Computed values

- clean (-111) face of HfO2 in the monoclinic phase, surface Hf atom (bonded to 6 O, and to N of the adsorbate; 1.3 Å below the adsorbate-free surface's top heavy atom) beside intact adsorbed NMe3, coverage 0.76 per nm²: r2SCAN ΔSCF on r2SCAN+rVV10 geometries (remark: its lab check passed, but had no case like this; its calibration, in a metal, may not carry over; less sure for a transition metal in a compound) BE(Hf 4f7/2) relative to E_vac of the surface prior to adsorption (single-line experimental calibration) 21.63 eV